Calculated properties

CaLa2Pt2 [P4/mbm], (100) surface, 7.9-Å-thick slab | MS-B86bl | density of states within about 0.2 eV of the Fermi level 0.939 states/eV per atom
ZrGaSe [P4/nmm], (100) surface, 7.3-Å-thick slab | HISS (remark: doubtful) | density of states within about 0.2 eV of the Fermi level 0.350 states/eV per atom
Hf3RhCu2, (110) film, about 9 Å thick ({110} on the underlying cubic axes), with Ag for the outermost Cu | vdW-DF3-opt1 | density of states within about 0.2 eV of the Fermi level 0.989 states/eV per atom
SiTe [P-3m1], two-dimensional crystal, N = 4 layers | r²SCAN | density of states within about 0.2 eV of the Fermi level 0.100 states/eV per atom
CaCu3 [R-3m], (11-20) surface, 6.2-Å-thick slab | MVS (remark: doubtful) | density of states within about 0.2 eV of the Fermi level 0.403 states/eV per atom
VMo [Fd-3m], (110) surface, 8.6-Å-thick slab | r²SCAN (remark: doubtful) | density of states within about 0.2 eV of the Fermi level 1.008 states/eV per atom
PtPdNi2 [R-3m] | r²SCAN | density of states within about 0.2 eV of the Fermi level 0.589 states/eV per atom | mean Fermi velocity 5.040 10⁵ m/s | spin polarisation near the Fermi level -47.23 % | shear modulus (Hill average) 90.74 GPa | Young's modulus (Hill average) 236.7 GPa | elastic constant C11 345.9 GPa
V7Cr [I4/mmm], (100) surface, 10.4-Å-thick slab | r²SCAN | density of states within about 0.2 eV of the Fermi level 1.473 states/eV per atom
Y4Sc3 [I4/mmm], (100) surface, 8.5-Å-thick slab | GGA-PBEsol | density of states within about 0.2 eV of the Fermi level 1.806 states/eV per atom
Mg6RhBi2 [P-62m], (10-10) surface, 7.0-Å-thick slab | GGA-PBEsol | density of states within about 0.2 eV of the Fermi level 0.332 states/eV per atom
Sr2Zn3 [Cmce], (110) surface, 7.4-Å-thick slab | HSE | density of states within about 0.2 eV of the Fermi level 0.445 states/eV per atom
Ni5AsTe2 [I4/mmm] | rev-vdW-DF2 | density of states within about 0.2 eV of the Fermi level 0.720 states/eV per atom
V3Ru3Ga2 [R3m], (11-20) surface, 8.4 Å film | GGA-PBEsol | density of states within about 0.2 eV of the Fermi level 0.837 states/eV per atom
EuPd3 [Pm-3m], (111) surface, 9.5-Å-thick slab | HSEsol | density of states within about 0.2 eV of the Fermi level 0.389 states/eV per atom | spin polarisation near the Fermi level 36.88 % | largest spin moment on one atom 6.933 μB
Ti3Co2Cu [P4/mmm], (110) surface, 6.3-Å-thick slab | r²SCAN (remark: doubtful) | density of states within about 0.2 eV of the Fermi level 0.645 states/eV per atom | spin polarisation near the Fermi level -0.44 % | largest spin moment on one atom 1.265 μB
Sr2MgAu [P4/mmm], (110) surface, 10.8-Å-thick slab | HSE | density of states within about 0.2 eV of the Fermi level 0.663 states/eV per atom
Ti4CuSi4 [C2/m], (010) surface, 5.4 Å film | HSE | density of states within about 0.2 eV of the Fermi level 0.585 states/eV per atom
Ti3Ir [Immm], (010) surface, 4.4-Å-thick slab | r²SCAN+SOC | density of states within about 0.2 eV of the Fermi level 1.655 states/eV per atom
Mg3Ga2Al [Ibam], (010) surface, 14.2-Å-thick slab | TASK (remark: doubtful) | density of states within about 0.2 eV of the Fermi level 0.213 states/eV per atom
IrNiSi [P4/nmm], (100) surface, 12.2 Å film | TM | density of states within about 0.2 eV of the Fermi level 0.808 states/eV per atom
La2PtPd2 [Immm], (100) surface, 12.4 Å film | GGA-PBEsol (remark: doubtful) | density of states within about 0.2 eV of the Fermi level 0.540 states/eV per atom
La4SnSe3 [I4/mmm] | r²SCAN+SOC | density of states within about 0.2 eV of the Fermi level 0.438 states/eV per atom
TiV2C2 [Immm], (010) surface, 6.0 Å film | LDA | density of states within about 0.2 eV of the Fermi level 0.740 states/eV per atom
Sr2InSn [Fm-3m], (110) surface, 5.6-Å-thick slab | vdW-DF-cx (remark: doubtful) | density of states within about 0.2 eV of the Fermi level 0.716 states/eV per atom